Bi2 Co2 Ti1 V1 (No. 115); r²SCAN (remark: doubtful; without LO-TO splitting); highest Γ-point phonon frequency: 249 1/cm
B19 TiPt (No. 51), +2.25% shear strain between [100] and [010]; r²SCAN (remark: without LO-TO splitting); highest Γ-point phonon frequency: 257 1/cm
Cs2NaInI4 (P2/m), +2% biaxial strain in the (001) plane; GGA-PBEsol (remark: without LO-TO splitting); highest Γ-point phonon frequency: 105 1/cm
KZrAsO5 (C2/c); GGA-PBEsol (remark: without LO-TO splitting); highest Γ-point phonon frequency: 885 1/cm
Ag6AsPS8 (Pm), -2.4% uniaxial strain along [100]; CHGNet 0.3.0 (machine-learned potential) (remark: without LO-TO splitting); highest Γ-point phonon frequency: 390 1/cm
Mg4 Ni1 Rh1 (No. 65); HSE (remark: without LO-TO splitting); highest Γ-point phonon frequency: 314 1/cm
ordered Cd₀.₅Hg₀.₅S₀.₅Te₀.₅ (No. 25), +1.6% biaxial strain in the (001) plane; PET-MAD-S 1.6 (machine-learned potential) (remark: without LO-TO splitting); highest Γ-point phonon frequency: 251 1/cm
zinc-blende aluminum phosphide, +1.5% biaxial strain in the (111) plane; r²SCAN (remark: without LO-TO splitting); highest Γ-point phonon frequency: 433 1/cm [lab value: unstrained AlP (F-43m): zone-centre TO phonon 440 cm⁻¹ (300 K)]